First-principles data

rearranged fluorinated h-La$_2$O$_3$(0001) (with F) plus 6.7 nm⁻² of adsorbed HF, 1.20 nm² cell / r2SCAN+rVV10 (remark: a rebuilt layer, which a real surface needn't reach) / Q$_{Bader}$ (mean) of added F bound to 2 La: -0.81 e / average F-La distance for added F with 2 bonded La neighbors: 2.420 Å
(1$\bar{1}$02)-oriented α-Al$_2$O$_3$ with 8.2 HBr/nm² adsorbed on a previously adsorbate-free surface, 1.22 nm² cell / r2SCAN+rVV10 (remark: a rebuilt layer, which a real surface needn't reach) / Q$_{Bader}$ (mean) of added Br bound to 1 Al: -0.77 e / average Br-Al distance for added Br with 1 bonded Al neighbors: 2.352 Å